Computed values

formula & symmetry & system & functional & cubic force at classical thermal amplitudes (% of harmonic) & 4ph percentage of the scattering rate of heat-carrying modes & percentage of lattice thermal conductivity from wave-like tunnelling \\
\hline
KSb(PO$_{4}$)$_{2}$ & R-3 & at 300 kelvin & DFT-r2SCAN & 14 & 24 & 13 \\
Sr$_{3}$SiP$_{4}$ & Pnma & at 300 kelvin & DFT-r2SCAN & 20 & 5 & 10 \\
ZnNiSnO$_{4}$ & Imma & at 300 kelvin & r2SCAN+U & 16 & 4 & 1 \\
Mg5Si2O8F2 & P21/c & at 300 K & DFT-r2SCAN & 14 & 4 & 7 \\